Computed values

At the MS0 level, tetragonal AgMn2GaTe4 in I-42m, No. 121 shows a ΔH_f of -0.37 eV per atom.